* gaseous Cr(PF3), name: (trifluorophosphine)chromium: ωB97M-V//ωB97X-D3(BJ) (remark: not checked against measurements) IP_vert 6.07 eV, IP_ad 5.93 eV, electron affinity (vertical) 0.48 eV, adiabatic electron affinity EA_ad 0.82 eV, VDE (anion) 1.00 eV
* CCCCC(a) → CCCC(a) + C(a) on PtSi(011) (Si termination, b < a < c): optB88-vdW//rev-vdW-DF2 (remark: not checked against measurements) energy change of the surface reaction, each species adsorbed on its own 0.96 eV
* zinc-blende GaAs, substitutional Be impurity at the Ga site (Be_Ga), charge -1, Td symmetry, local vibrational mode: the only one, 3-fold degenerate: r²SCAN ω_harm 468 cm-1, harmonic mode frequency ω (64-site supercell, Brillouin zone sampled at one point) 469 cm-1
* amorphous HfO2 with 6.7×10¹⁴ OH/cm², reaction O-H* + MoCl5 → O-MoCl4* + HCl, 1.19 nm² supercell, gas pressure 10 Pa: transition-state theory on ωB97M-V//r²SCAN+rVV10 (remark: r2SCAN+rVV10 missed its lab check on sticking probabilities; includes a rearrangement of the surface; one patch of a glass that a learned potential made; other bonds change too; the saddle may be that of another motion; with estimated vibrations) log10 of the site-normalised net rate (s⁻¹) at 150 °C, parallel reactions not considered 2.1, log10 of the site-normalised net rate (s⁻¹) at 250 °C, parallel reactions not considered 3.8, log10 of the site-normalised net rate (s⁻¹) at 350 °C, parallel reactions not considered 4.1, log10 of the site-normalised net rate (s⁻¹) at 450 °C, parallel reactions not considered 4.1
* beta-Si3N4 (P63/m), substitutional C impurity at the N site (C_N), charge 0, spin 1/2, on the N site with 3 Si at a mean 1.73 Å, about C3h symmetry, nucleus: Si with 4 N at 1.73 Å, 4.32 Å from the atom with the most spin, mean of 6 alike: r²SCAN on HSE06 geometries (remark: the isotropic part lacks core polarization) Fermi-contact hyperfine coupling a for silicon-29 -1.03 MHz, b(²⁹Si) (A∥ = a + 2b) -0.31 MHz
* B4 ZnO, zinc–oxygen divacancy (V_Zn–V_O), charge +1, spin 1/2, about C1 symmetry, nucleus: Zn with 4 O at 1.93 to 1.99 Å, 1.99 Å from the atom with the most spin: DD-PBE0 on HSE06 geometries (remark: the isotropic part lacks core polarization) ⁶⁷Zn isotropic hyperfine interaction A_iso -20.3 MHz, axial hyperfine parameter b(⁶⁷Zn) (where A∥ = a + 2b) -2.03 MHz
* Ta (Im-3m), self-supporting film (orientation (110), thickness 0.7 nm), slab of 3 atomic layers, ordered Cl adlayer (6.5 atoms/nm²) on the top surface: r²SCAN (remark: this method missed its lab check on elements' work functions) WF (avg. of top and bottom faces) 4.49 eV
* amorphous oxide with a metal composition of In:Ga:Zn = 1:2:1, O atom (bonded to 2 Ga and 1 Zn; to 3 Ga without the defect; 2.30 Å from the defect) at an O vacancy (charge +2; the missing O was bonded to 3 Ga; nearest metals Ga at 2.0 Å, Ga at 2.1 Å, Ga at 2.2 Å, Zn at 2.7 Å and Zn at 3.1 Å): HSE06 on r²SCAN geometries (remark: such values missed their lab check; a learned potential made the glass) nuclear quadrupole coupling constant C_Q of ¹⁷O 5.17 MHz